DFT-HSE06 predicts that ZrCu2Cs2Te4 (space group P1) has a calculated band gap of 0.94 eV.
QSGW gives MgSnPbTe3 (space group Imm2) a calculated band gap of 0.49 eV.
GW (G₀W₀@HSE06) gives Al3In2PAs4 (space group Imm2) (+3% isotropic strain within the (001) plane) a calculated band gap of 1.85 eV.
TM gives Mg6FeS6O2 (space group I4/mmm) a calculated band gap of 0.58 eV.
B1WC predicts that C6H8Al2O4 (space group P-1) (+1% uniaxial strain along [001]) has a calculated band gap of 3.86 eV.
DFT-HSE06 predicts that Th4N2Bi2SO (space group C222) (+0.5% biaxial strain in the (100) plane) has a calculated band gap of 0.64 eV.
DFT-HSE06 gives chalcopyrite cadmium germanium diphosphide (+1.5% isotropic strain within the (001) plane) a calculated band gap of 1.59 eV. When unstrained CdGeP2 (chalcopyrite, I-42d) is measured, the band gap is 1.8 eV (298 K).
DFT-HSE06 predicts that thortveitite (scandium pyrosilicate) (external pressure of 10 GPa) has a calculated band gap of 6.62 eV.